3R-NbSe2 in R3m was studied in r2SCAN+D3(BJ), where its density of states within about 0.4 eV of the Fermi energy equals 0.712 states/eV per atom, its VRH shear modulus G equals 27.20 GPa, its Hill-averaged Young's modulus equals 68.32 GPa, its elastic tensor component C11 equals 155.2 GPa, its elastic tensor component C12 equals 51.72 GPa and its elastic tensor component C13 equals 9.89 GPa.
A two-dimensional structure of Ti2PSe2 (2L, parallel, top-layer Se over bottom-layer Ti) was studied in HSE06+D3(BJ), where its density of states within about 0.2 eV of the Fermi energy equals 0.321 states/eV per atom.
monoclinic Tl-In-Sn-Bi compound TlInSn2Bi2 in Pm (2/2 SL) was studied in LDA, where its atomic volume equals 28 Å^3/atom.
tetragonal Mg-Cd-Co-Cu compound Mg2Cd2CoCu3 in P4mm (1/1 SL) was studied in PET-OMat-S (machine-learned potential), where its VRH shear modulus G equals 28.62 GPa, its Hill-averaged Young's modulus equals 76.76 GPa, its ω_max(Γ) of the simulation cell equals 288.0 cm-1, its VRH Poisson's ratio equals 0.341, its longitudinal wave speed c_L in a polycrystal equals 4.121 km/s and its transverse elastic wave velocity in the polycrystal equals 2.023 km/s.